First-principles data

With GGA-PBEsol, we obtain for Mo_Ge in A15-type V3Ge (1 out of 8) a DOS within ~0.4 eV of EF of 1.134 states/eV per atom.

With HSE06, we obtain for neutral Zr_Ge in orthorhombic Zr5Ge2Sb (Fmmm, orthorhombic) (supercell of 32 atoms) a DOS within ~0.4 eV of EF of 0.609 states/eV per atom.

With SOGGA, we obtain for tetragonal Ag2CuTiS4 (I-42m, tetragonal) (remark: doubtful: the average over energy may be far from the value at the Fermi level itself, and can even change the other way) a DOS within ~0.4 eV of EF of 0.547 states/eV per atom.

Calculations on cubic MgRh2Si (Fm-3m, cubic) with GGA-PBEsol (remark: doubtful) yield a DOS within ~0.4 eV of EF of 0.358 states/eV per atom.

Calculations on neutral N_i in tetragonal Mg9In2Sn (P4/mmm, tetragonal) (supercell of 24 atoms) with HSE03 yield a DOS within ~0.4 eV of EF of 0.364 states/eV per atom.

With WC, we obtain for a neutral N interstitial in Hf3Zr3Ti2N8 (Cm) (48-atom cell) a DOS within ~0.4 eV of EF of 0.331 states/eV per atom.

With r²SCAN, we obtain for Tl2VF6 (Fm-3m) (remark: doubtful: the run may have ended in a false, metastable or unconverged electronic or spin state) a DOS within ~0.4 eV of EF of 0.462 states/eV per atom.

With OFR2, we obtain for Sc3HfPd4 (R-3m) a DOS within ~0.4 eV of EF of 0.740 states/eV per atom.

Calculations on triclinic Nb2Mo2O9N (P1, triclinic) (middle pair) with MS-B86bl yield a DOS within ~0.4 eV of EF of 0.195 states/eV per atom.

Calculations on neutral Vac_Ti (next to 4 Mo, 4 Ni and 6 Ti) in tetragonal Ti3MoNi2 (P4/mmm, tetragonal) (supercell of 24 atoms) with BLYP yield a DOS within ~0.4 eV of EF of 1.118 states/eV per atom.

Calculations on tetragonal CaFeCoC2 (I-4m2, tetragonal) with WC yield a DOS within ~0.4 eV of EF of 0.416 states/eV per atom.

Calculations on Sb substituting for Se (next to 3 Cu and 1 Ge) in orthorhombic Cu2GeSe3 (Imm2) (1 in 15) with r²SCAN yield a DOS within ~0.4 eV of EF of 0.237 states/eV per atom.